r2SCAN gives BaCaCuGe3 in Fmmm, no. 69 a magnitude of the Ca quadrupole coupling constant of 0.497 MHz, a highest NQR transition frequency for Ca of 0.104 MHz, a Cu-site Vzz of 4.84 ×10²¹ V/m², a Cu-site field-gradient asymmetry parameter of 0.01, a magnitude of the Cu quadrupole coupling constant of 25.7 MHz and a highest NQR transition frequency for Cu of 12.9 MHz.
r2SCAN gives Cs2Sr(CO3)2 in R-3m, no. 166 a magnitude of the Sr quadrupole coupling constant of 29.3 MHz, a highest NQR transition frequency for Sr of 4.89 MHz, a C-site Vzz of 3.04 ×10²¹ V/m², a C-site field-gradient asymmetry parameter of 0.00, an O-site Vzz of -12.3 ×10²¹ V/m² and an O-site field-gradient asymmetry parameter of 0.99.
r²SCAN+rVV10 predicts that C10H13NO2S in P-1, no. 2 has a magnitude of the S quadrupole coupling constant of 5.22 MHz and a highest NQR transition frequency for S of 2.67 MHz.
r²SCAN+U predicts that ZnCoF6 in R-3, no. 148 has a magnitude of the Co quadrupole coupling constant of 142 MHz, a highest NQR transition frequency for Co of 30.4 MHz, a F-site Vzz of 20.0 ×10²¹ V/m² and a F-site field-gradient asymmetry parameter of 0.12.
r2SCAN predicts that Ti2RuS4 in C2/m has a magnitude of the Ru quadrupole coupling constant of 48.0 MHz and a highest NQR transition frequency for Ru of 14.0 MHz.
r²SCAN+rVV10 predicts that KPdNpTe3 in P2_1/m, no. 11 has a magnitude of the Pd quadrupole coupling constant of 158 MHz and a highest NQR transition frequency for Pd of 41.8 MHz.
r2SCAN gives TiNi2Au in Pmmn, no. 59 a magnitude of the Ni quadrupole coupling constant of 5.32 MHz and a highest NQR transition frequency for Ni of 2.67 MHz.
r2SCAN gives HfMn6Si6 in P6/mmm, no. 191 a magnitude of the Mn quadrupole coupling constant of 49.5 MHz and a highest NQR transition frequency for Mn of 14.5 MHz.
r2SCAN gives PaReAl2 in P2_1/m, no. 11 a magnitude of the Al quadrupole coupling constant of 4.86 MHz and a highest NQR transition frequency for Al of 1.35 MHz.
r2SCAN gives Sr2CuAu2 in Immm a magnitude of the Cu quadrupole coupling constant of 25.3 MHz and a highest NQR transition frequency for Cu of 12.7 MHz.
r²SCAN+U predicts that Ca2CoSbO6 in P2_1/m, no. 11 has a magnitude of the Sb quadrupole coupling constant of 143 MHz and a highest NQR transition frequency for Sb of 42.5 MHz.
r2SCAN gives Hf2Ta2Rh in I4/mmm, no. 139 a magnitude of the Ta quadrupole coupling constant of 1560 MHz, a highest NQR transition frequency for Ta of 334 MHz, a Rh-site Vzz of -7.03 ×10²¹ V/m² and a Rh-site field-gradient asymmetry parameter of 0.00.